DFT results

We ran r2SCAN on the nitrogen–nitrogen complex (N_i–N_i) in m-hafnia (charge -1, Ci symmetry, local vibrational mode: the only one, mainly a stretch of N-N) and found that its fraction of the mode's kinetic energy on one of the two N atoms of the defect is 0.50 and its modal KE fraction on the other defect N is 0.50. When the gas-phase dissociative ionization e⁻ + MoO(Me-amd)2 → Mo(Me-amd)2⁺ + O + 2 e⁻ (Me-amd: N,N'-dimethylacetamidinato) is calculated with r2SCAN-D4//ωB97X-D3(BJ) (remark: not checked against measurements), the thermodynamic energy threshold E_thr at 0 K is 12.39 eV. We ran rev-vdW-DF2 on SiCl3CH3_ads on tungsten (110) (remark: this method missed its lab check) and found that its chemisorption or physisorption energy (negative if bound) is -0.64 eV and its ΔE_form (ref. CH4(g), SiH4(g), HCl(g), H2(g)) is -3.02 eV. We ran optB88-vdW//rev-vdW-DF2 on the elementary step AlCl3* + RhCl3* → AlCl4* + RhCl2* on Al/Rh-terminated RhAl(110) (remark: this method puts whole depositions too far uphill) and found that its ΔE_rxn (species adsorbed separately) is -0.59 eV.